DFT-PBEsol run on L10 NiFe [P4/mmm] (remark: not the ground state) finished: unit cell dimension a = 2.456 Å, unit-cell edge length c = 3.518 Å, density = 8.967 g/cc, average nearest-neighbor distance ⟨d_NN⟩ = 2.456 Å, distance from iron to the closest atom in its first coordination shell = 2.456 Å, longest Fe–neighbour distance in the first coordination sphere = 2.472 Å [measured: a = 2.533, c = 3.582 Å (tetrataenite, tetraauricupride type, primitive tetragonal cell, Z=1); NiFe (tetrataenite, P4/mmm): density = 8.275 g/cm³ (calculated from cell)]
DFT (r2SCAN) run on CaLa2CoBi [Imma] finished: unit cell dimension a = 7.530 Å, unit-cell parameter b = 10.26 Å, unit-cell edge length c = 7.611 Å, density = 6.620 g/cc, average nearest-neighbor distance ⟨d_NN⟩ = 2.826 Å, distance from bismuth to the closest atom in its first coordination shell = 3.706 Å
DFT-PBEsol run on Fe5Ni4Si3 [Imm2], Imm2 order with 67% unlike pairs finished: unit cell dimension a = 3.940 Å, unit-cell parameter b = 11.81 Å, unit-cell edge length c = 5.570 Å, density = 7.665 g/cc, average nearest-neighbor distance ⟨d_NN⟩ = 2.396 Å
DFT (r2SCAN) run on Hg4Zn4SeSTe6 [P1], +1.2% (001) biaxial strain finished: unit cell dimension a = 8.539 Å, unit-cell parameter b = 8.546 Å, unit-cell edge length c = 8.707 Å, density = 6.633 g/cc, average nearest-neighbor distance ⟨d_NN⟩ = 2.596 Å, distance from selenium to the closest atom in its first coordination shell = 2.480 Å